* orthorhombic Bi24V2O41 (bismuth vanadium oxide) in No. 16: HSE06 calculated electronic band gap Eg with SOC included 2.48 eV
* BaSm2PdO5 in P4/mbm: HSE06 (remark: 4f levels left out) calculated minimum direct band gap 4.13 eV
* tetragonal Li2AcAlS4 (lithium actinium aluminum sulfide) in No. 121: r2SCAN TD-DFT reflectivity R at λ = 58.4 nm 8 %, TD-DFT reflectivity R at λ = 30.4 nm 0.26 %, inverse absorption coefficient α⁻¹ at 58.4 nm from time-dependent density functional theory 13.4 nm, inverse absorption coefficient α⁻¹ at 30.4 nm from time-dependent density functional theory 184.9 nm
* tetragonal LaSbS4 in No. 88: an independent-particle absorption spectrum (r2SCAN, shifted to HSE06's gap) calculated energy of the absorption threshold above the fundamental gap 0.37 eV
* monoclinic Sn3CrZn8O2N10 in No. 7: r2SCAN V/N 12.5 Å^3/atom
* monoclinic CsGa3Se5 (cesium gallium selenide) in No. 14, no spin: r2SCAN+rVV10 crystal density 4.55 g/cc, cohesive energy of the solid 3.52 eV atom⁻¹
* zeta-Ti4N3: isotropic Eliashberg theory in r2SCAN Tc (iso. Eliashberg, r2SCAN) 2.5 K
* chalcopyrite magnesium germanium diarsenide: r2SCAN V/N 24.7 Å^3/atom